DFT results

At the r2SCAN level, GdO₂ (space group C2/m) (at T = 600 K) shows a frequency at 50% cumulative lattice thermal conductivity for 100 nm grains of 89 cm⁻¹ and a frequency at 90% cumulative lattice thermal conductivity for 100 nm grains of 199 cm⁻¹.
According to r2SCAN+U and HSE06, FeTiTaO₆ (space group P4₂nm) (remark: signs depend on the cell's orientation) has an e15 component of the piezoelectric stress tensor of 0.43 C/m2, an e31 component of the piezoelectric stress tensor of 0.33 C/m2 and an e33 component of the piezoelectric stress tensor of 0.09 C/m2.
At the r2SCAN+SOC level, SrCaZnN₂ (space group I4mm) (remark: The undoped crystal's own electrons and holes change the coefficient by 10 μV/K or more up to 10¹⁸ per cm³ at 900 K, and the second set's often at heavier doping and lower temperature too. Those values hang on the gap, and on giving electrons and holes the same relaxation time. r2SCAN usually makes a gap too narrow. HSE06 gives these bands a gap of 1.68 eV) shows a thermoelectric power of the undoped crystal at 600 K with density-of-states scattering of -125 μV/K and a thermoelectric power of the undoped crystal at 900 K with density-of-states scattering of 76 μV/K.
At the r2SCAN+rVV10 level, Ba₃Al₂P₄ (space group C2/c) (at T = 600 K) shows a frequency at 50% cumulative lattice thermal conductivity for 100 nm grains of 38 cm⁻¹ and a frequency at 90% cumulative lattice thermal conductivity for 100 nm grains of 182 cm⁻¹.
According to r2SCAN+SOC, positive charge carriers (holes) in MgPt(BO₃)₂ (space group R3̄) has an absolute Seebeck coefficient S(T = 600 K) at doping level N = 1e+18 cm⁻³ of 817 μV/K, an absolute Seebeck coefficient S(T = 600 K) at doping level N = 1e+19 cm⁻³ of 619 μV/K, an absolute Seebeck coefficient S(T = 600 K) at doping level N = 1e+20 cm⁻³ of 421 μV/K and an absolute Seebeck coefficient S(T = 600 K) at doping level N = 1e+21 cm⁻³ of 223 μV/K.
At the r2SCAN+U level, weberite-type Ba₂U₂O₇ (at T = 300 K) shows a lattice thermal conductivity of 1.6 W m⁻¹ K⁻¹, a κ_L (isotopically pure) of 1.6 W m⁻¹ K⁻¹, a κ_lat (grain size 100 nm) of 1.5 W m⁻¹ K⁻¹, a phonon thermal diffusivity of 0.81 mm²/s, a volumetric heat capacity at constant volume of 2.03 MJ/(m³ K) and a heat-capacity-weighted anharmonic phonon linewidth as a percentage of frequency of 5.0.
According to r2SCAN+rVV10, ordered CdTe₀.₅Se₀.₅ (space group P4̄m2) has a specific heat c_v at 298 K of 0.224 J g⁻¹ K⁻¹.
At the r2SCAN level, SrGa₂As₂O₇ (space group R32) shows a highest polar LO phonon frequency of 985 cm⁻¹.